Computed values

Formula; Case; Theory; Remark; Result
SnF4(001) surface; reaction SnBr3* + F* → Sn vacancy + SnFBr3(g) at a top Sn atom (originally bonded to 6 F), in-plane supercell area: 1.65 nm2; r2SCAN+rVV10; "not checked against measurements; a state may be metastable"; desorption energy of the volatile etch product 2.40 eV
short-circuited metal-ferroelectric-metal capacitor with (001)-oriented Pca21 ZrO2 and CoAl(110) electrodes; tFE = 8 cation layers, CoAl (CsCl type) strained to the FE, abrupt interfaces, single domain, P referenced to Fm-3m fluorite; PBEsol on r2SCAN+rVV10 geometries; "not checked against measurements; the electrode is strained by up to 6.5%; sensitive to spin"; through-thickness electric field in the film (positive along P, negative against it) 6.0 MV/cm